First-principles data

Si-Ge bond breaking by HF2⁻(aq) in SiGe modeled as a Si(GeH3)(OH)2-GeH3 cluster, A-type (associative) path, +1 explicit H2O, 1 M etchant
functional: ωB97M-V/SMD//B3LYP-D4
remark: this method missed its lab check; the change with temperature is unreliable; with so few waters the barrier may be far off; ωB97M-V's barriers for Ge and SiGe are far above those from measured etch rates
Δ‡G at 80 °C (greatest increase from the reactants or any preceding local minimum): 55.0 kJ/mol
log₁₀(k_TST/s⁻¹) per bond (80 °C, [etchant] = 1 M): 4.7

wet chemical oxidation of the Si-Si bond of SiH(SiH3)2-SiH3 (Si cluster model) with aqueous H2O2, 2 extra explicit H2O, [etchant] = 1 M, multistep oxidation pathway
functional: ωB97M-V/SMD//B3LYP-D4
remark: this method missed its lab check; the change with temperature is unreliable
Δ‡G at 80 °C (greatest increase from the reactants or any preceding local minimum): 139.7 kJ/mol
log₁₀(k_TST/s⁻¹) per bond (80 °C, [etchant] = 1 M): -7.8

aqueous-phase Ge–Ge cleavage reaction of Ge(GeH3)(OH)2-GeH3 (a cluster model for Ge) with HF, direct reaction in 1 M etchant without forming an adduct, 2 extra explicit solvent waters
functional: ωB97M-V/SMD//B3LYP-D4
remark: this method missed its lab check; the change with temperature is unreliable; ωB97M-V's barriers for Ge and SiGe are far above those from measured etch rates
Δ‡G at 80 °C (greatest increase from the reactants or any preceding local minimum): 147.6 kJ/mol
log₁₀(k_TST/s⁻¹) per bond (80 °C, [etchant] = 1 M): -9.0

H3O⁺-assisted hydrolysis of Cd(OH)(H2O)2–SeH (a cluster mimicking CdSe) at the Cd–Se bond in water, 1 M etchant, +3 explicit H2O, hydrolytic cleavage
functional: ωB97M-V/SMD//B3LYP-D4
remark: this method missed its lab check; the change with temperature is unreliable; a structure keeps a stray imaginary mode; the metal has fewer neighbors than in many solids, so may react far more easily than its film; the metal may hold too few waters; ωB97M-V's barriers on metals are below measured ones
Δ‡G at 80 °C (greatest increase from the reactants or any preceding local minimum): 49.0 kJ/mol
log₁₀(k_TST/s⁻¹) per bond (80 °C, [etchant] = 1 M): 5.6
Δ‡G at 160 °C (greatest increase from the reactants or any preceding local minimum): 49.3 kJ/mol
log₁₀(k_TST/s⁻¹) per bond (160 °C, [etchant] = 1 M): 7.0

H3O⁺-assisted hydrolysis of Al(OH)2(H2O)–SbH2 (a cluster mimicking AlSb) at the Al–Sb bond in water, 1 M etchant, +3 explicit H2O, hydrolytic cleavage
functional: ωB97M-V/SMD//B3LYP-D4
remark: this method missed its lab check; the change with temperature is unreliable; the metal has fewer neighbors than in many solids, so may react far more easily than its film; the metal may hold too few waters; ωB97M-V's barriers on metals are below measured ones
Δ‡G at 80 °C (greatest increase from the reactants or any preceding local minimum): 25.6 kJ/mol
log₁₀(k_TST/s⁻¹) per bond (80 °C, [etchant] = 1 M): 9.1
Δ‡G at 160 °C (greatest increase from the reactants or any preceding local minimum): 42.4 kJ/mol
log₁₀(k_TST/s⁻¹) per bond (160 °C, [etchant] = 1 M): 7.8

aqueous etching reaction in which HF acts with H3PO4 to split the Si–N bond of Si(NH2)3-NH2 (a model cluster for Si3N4), associative mechanism, 3 additional explicit waters, preformed etchant complex at 1 mol/L
functional: ωB97M-V/SMD//B3LYP-D4
remark: this method missed its lab check; the change with temperature is unreliable; another of the molecules may react from a side branch more easily; ωB97M-V's Si-N barriers are far below those from measured etch rates
Δ‡G at 80 °C (greatest increase from the reactants or any preceding local minimum, counting those off the path): 40.3 kJ/mol
log10 of the Eyring rate constant per bond (s⁻¹) at 80 °C and 1 M preassociated etchant: 6.9
Δ‡G at 160 °C (greatest increase from the reactants or any preceding local minimum, counting those off the path): 40.6 kJ/mol
log10 of the Eyring rate constant per bond (s⁻¹) at 160 °C and 1 M preassociated etchant: 8.1

aqueous-phase Ge–H bond scission in GeH3-H by water (aided by NH3), direct reaction in 1 M etchant without forming an adduct, 3 extra explicit solvent waters
functional: ωB97M-V/SMD//B3LYP-D4
remark: this method missed its lab check; the change with temperature is unreliable; ωB97M-V's barriers for Ge and SiGe are far above those from measured etch rates
Δ‡G at 80 °C (greatest increase from the reactants or any preceding local minimum): 158.8 kJ/mol
log₁₀(k_TST/s⁻¹) per bond (80 °C, [etchant] = 1 M): -10.6

HF-induced splitting of SiF3-OSiH3 (SiO2 model cluster) at its Si–O bond under aqueous conditions, 6 added explicit waters, c(etchant) = 1 mol/L, along the associative path
functional: ωB97M-V/SMD//B3LYP-D4
remark: this method missed its lab check; the change with temperature is unreliable; rough, as its top isn't a saddle
Δ‡G at 80 °C (greatest increase from the reactants or any preceding local minimum): 42.1 kJ/mol
log₁₀(k_TST/s⁻¹) per bond (80 °C, [etchant] = 1 M): 6.6

aqueous cleavage of the Si-Si bond of SiH-Si at a corner of a ten-atom cage cut from silicon and capped with H, as on a (111) face (a cluster model of silicon) by acid hydrolysis with H3O⁺, direct reaction in 1 M etchant without forming an adduct, 3 extra explicit solvent waters
functional: ωB97M-V/SMD//B3LYP-D4
remark: this method missed its lab check; the change with temperature is unreliable; probably too high, as the hydronium must stay beside the bond
Δ‡G at 80 °C (greatest increase from the reactants or any preceding local minimum): 204.7 kJ/mol
log₁₀(k_TST/s⁻¹) per bond (80 °C, [etchant] = 1 M): -17.4
Δ‡G at 160 °C (greatest increase from the reactants or any preceding local minimum): 219.8 kJ/mol
log₁₀(k_TST/s⁻¹) per bond (160 °C, [etchant] = 1 M): -13.5

HF-induced splitting of Si(OH)2F-OSi(OH)3 (SiO2 model cluster) at its Si–O bond under aqueous conditions, etchant at 1 mol/L, no additional explicit waters, associative path
functional: ωB97M-V/SMD//B3LYP-D4
remark: this method missed its lab check; the change with temperature is unreliable
Δ‡G at 80 °C (greatest increase from the reactants or any preceding local minimum): 102.4 kJ/mol
log₁₀(k_TST/s⁻¹) per bond (80 °C, [etchant] = 1 M): -2.3

HF2⁻ attack on Si(SiH3)3–Cl (molecular model of silicon after a halogen etch) in water with rupture of the Si–Cl bond, 6 added explicit waters, c(etchant) = 1 mol/L, along the associative path
functional: ωB97M-V/SMD//B3LYP-D4
remark: this method missed its lab check; the change with temperature is unreliable; rough, as its top isn't a saddle
Δ‡G at 80 °C (greatest increase from the reactants or any preceding local minimum): 55.6 kJ/mol
log₁₀(k_TST/s⁻¹) per bond (80 °C, [etchant] = 1 M): 4.6

H3PO4-mediated hydrolytic cleavage of the silicon–hydrogen bond of Si(SiH3)F2-H (a molecular model of silicon) in water, 3 added explicit waters, c(etchant) = 1 mol/L, along the associative path
functional: ωB97M-V/SMD//B3LYP-D4
remark: this method missed its lab check; the change with temperature is unreliable
Δ‡G at 80 °C (greatest increase from the reactants or any preceding local minimum): 82.1 kJ/mol
log₁₀(k_TST/s⁻¹) per bond (80 °C, [etchant] = 1 M): 0.7
Δ‡G at 160 °C (greatest increase from the reactants or any preceding local minimum): 96.9 kJ/mol
log₁₀(k_TST/s⁻¹) per bond (160 °C, [etchant] = 1 M): 1.3

Sn-O bond breaking by OH⁻(aq) in SnO2 modeled as a SnF3-OSn(OH)3 cluster, 1 M etchant, +3 explicit H2O, hydrolytic cleavage
functional: ωB97M-V/SMD//B3LYP-D4
remark: this method missed its lab check; the change with temperature is unreliable; the metal has fewer neighbors than in many solids, so may react far more easily than its film; the metal may hold too few waters; ωB97M-V's barriers on metals are below measured ones; forms with a further bridge, which can be much lower, were left out
Δ‡G at 80 °C (greatest increase from the reactants or any preceding local minimum): 69.9 kJ/mol
log₁₀(k_TST/s⁻¹) per bond (80 °C, [etchant] = 1 M): 2.5

the aqueous cleavage of the Sn-O bond of Sn(OH)-OSnOH (a cluster model of SnO) by HF with H3O⁺, 3 further explicit waters, etchant at 1 mol/L, its parts already together, a path on which the metal first binds the new group
functional: ωB97M-V/SMD//B3LYP-D4
remark: this method missed its lab check; the change with temperature is unreliable; rough, as its top isn't a saddle; the metal has fewer neighbors than in many solids, so may react far more easily than its film; the metal may hold too few waters; ωB97M-V's barriers on metals are below measured ones; forms with a further bridge, which can be much lower, were left out
Δ‡G at 80 °C (greatest increase from the reactants or any preceding local minimum): 37.5 kJ/mol
log10 of the Eyring rate constant per bond (s⁻¹) at 80 °C and 1 M preassociated etchant: 7.3

aqueous cleavage of the Si-N bond of SiCl(OH)2-NHSiH3 (a cluster model of nitride with leftover Cl) by water (helped by NH3), 3 added explicit waters, c(etchant) = 1 mol/L, along the associative path
functional: ωB97M-V/SMD//B3LYP-D4
remark: this method missed its lab check; the change with temperature is unreliable; ωB97M-V's Si-N barriers are far below those from measured etch rates
Δ‡G at 80 °C (greatest increase from the reactants or any preceding local minimum): 78.0 kJ/mol
log₁₀(k_TST/s⁻¹) per bond (80 °C, [etchant] = 1 M): 1.3

HF-assisted H2O2 oxidation of the Si-Si bond of the Si model cluster SiH(SiH3)(OH)-SiH3 in aqueous solution, concerted oxidation pathway, 3 extra explicit waters, 1 mol L⁻¹ pre-associated etchant
functional: ωB97M-V/SMD//B3LYP-D4
remark: this method missed its lab check; the change with temperature is unreliable
Δ‡G at 80 °C (greatest increase from the reactants or any preceding local minimum): 108.5 kJ/mol
log10 of the Eyring rate constant per bond (s⁻¹) at 80 °C and 1 M preassociated etchant: -3.2

the aqueous cleavage of the Si-N bond of SiH(OH)2-NHSiH3 (a cluster model of silicon nitride) by H2PO4⁻, 3 further explicit waters, etchant at 1 mol/L, associative path
functional: ωB97M-V/SMD//B3LYP-D4
remark: this method missed its lab check; the change with temperature is unreliable; ωB97M-V's Si-N barriers are far below those from measured etch rates
Δ‡G at 80 °C (greatest increase from the reactants or any preceding local minimum): 69.5 kJ/mol
log₁₀(k_TST/s⁻¹) per bond (80 °C, [etchant] = 1 M): 2.6
Δ‡G at 160 °C (greatest increase from the reactants or any preceding local minimum): 86.4 kJ/mol
log₁₀(k_TST/s⁻¹) per bond (160 °C, [etchant] = 1 M): 2.5

the aqueous cleavage of the Si-O bond of Si(C(CH3)3)(CH3)2-OSiH3 (a cluster model of a silylated oxide or low-k film) by F⁻, 3 further explicit waters, etchant at 1 mol/L, associative path
functional: ωB97M-V/SMD//B3LYP-D4
remark: this method missed its lab check; the change with temperature is unreliable
Δ‡G at 80 °C (greatest increase from the reactants or any preceding local minimum): 118.0 kJ/mol
log₁₀(k_TST/s⁻¹) per bond (80 °C, [etchant] = 1 M): -4.6